Computed values

* Ru2FeSi in Fm-3m: DFT-r2SCAN shear modulus 137 GPa, Young's modulus 352 GPa
* LiRbO2 in C2/m, No. 12: DFT-r2SCAN shear modulus 21 GPa, Young's modulus 54 GPa
* AuTh3AsSe in Imm2, No. 44: r2SCAN+rVV10 shear modulus 41 GPa, Young's modulus 109 GPa
* FeCuLu2O5 in R3m, No. 160: r2SCAN+U shear modulus 46 GPa, Young's modulus 126 GPa
* CuNiF7 in P-1: DFT-r2SCAN shear modulus 17 GPa, Young's modulus 41 GPa
* Ni2TcB2 in Pmmm, No. 47: DFT-r2SCAN shear modulus 111.9 GPa, Young's modulus 298 GPa
* Os3O6H in Pmn21, No. 31: DFT-r2SCAN shear modulus 90 GPa, Young's modulus 240 GPa
* ThMnO3 in Pnma, No. 62: r2SCAN+U shear modulus 57 GPa, Young's modulus 152 GPa
* Al2Ga3PdFe3Li in P4/nmm, No. 129: DFT-PBEsol shear modulus 77 GPa, Young's modulus 196 GPa
* Cu2AgAsS4 in I-4, No. 82: DFT-r2SCAN shear modulus 25 GPa, Young's modulus 68 GPa
* Ca5TeS4 in R-3m, No. 166: r2SCAN+rVV10 shear modulus 40 GPa, Young's modulus 98 GPa
* Ni3Co2 in I4/mmm, No. 139: DFT-r2SCAN shear modulus 96 GPa, Young's modulus 251 GPa [experiment: Co0.4Ni0.6 (alloy, Fm-3m): Young's modulus 199.07 GPa (film, electrodeposited)]